With r²SCAN, we obtain for an ordered alloy with gallium at a site fraction x = 1/16 on the silicon sublattice of Si (silicon) (Fd$\bar{3}$m) (cell formula Si$_{15}$Ga, SG F$\bar{4}$3m, charge 0, tensile axis [111], other σ$_{ij}$ = 0) a transverse strain perpendicular to the loading direction and to [1$\bar{1}$0] at 15% tensile strain of -2.1 %, a transverse strain perpendicular to the loading direction and to [1$\bar{1}$0] at 17.5% tensile strain of -2.1 %, a transverse strain perpendicular to the loading direction and to [1$\bar{1}$0] at 20% tensile strain of -2.3 % and a transverse strain perpendicular to the loading direction and to [1$\bar{1}$0] at 22.5% tensile strain of -2.5 %.